r²SCAN gives Y₂AgAlO₅ [No. 187] a calculated density of 5.24 g/cm^3, a ΔE vs. competing phases of 64 meV per atom and an E_coh of 6.27 eV atom⁻¹. r²SCAN gives MgZr12Al3 [Im-3m] a calculated density of 5.85 g/cm^3, a ΔE vs. competing phases of 6 meV per atom, an E_coh of 5.28 eV atom⁻¹ and a Fermi-level density of states of 0.73 per eV per atom. r²SCAN predicts that ZrCo₂Be₂ [No. 12] has a calculated density of 6.31 g/cm^3, a ΔE vs. competing phases of 126 meV per atom, an E_coh of 4.71 eV atom⁻¹ and a Fermi-level density of states of 0.38 per eV per atom. r2SCAN+rVV10 gives LaBO3 [Pnma] a calculated density of 5.37 g/cm^3, a ΔE vs. competing phases of -81 meV per atom and an E_coh of 7.18 eV atom⁻¹. As measured, LaBO3 (high-temperature monoclinic, P21/m) has a density of 5.06 g/cm³ (directly measured density). r²SCAN predicts that DyCu₄Al₈ [No. 139] has a calculated density of 5.42 g/cm^3, a ΔE vs. competing phases of -7 meV per atom and a Fermi-level density of states of 0.25 per eV per atom. r²SCAN gives ordered KIn₀.₅Ga₀.₅Se₀.₅S₁.₅ [No. 15] a calculated density of 3.30 g/cm^3, a ΔE vs. competing phases of 17 meV per atom and an E_coh of 3.47 eV atom⁻¹. r²SCAN predicts that MgCo₃B₂ [No. 191] has a calculated density of 6.22 g/cm^3, a ΔE vs. competing phases of 24 meV per atom, an E_coh of 4.89 eV atom⁻¹ and a Fermi-level density of states of 0.26 per eV per atom. r²SCAN predicts that tungsten dioxide [No. 60] has a calculated density of 10.97 g/cm^3, an E_coh of 6.60 eV atom⁻¹ and a Fermi-level density of states of 0.168 per eV per atom. As measured, WO2 (P21/c) has a density of 10.8 g/cm³ and a cohesive energy of 6.71 eV per atom (heats of formation).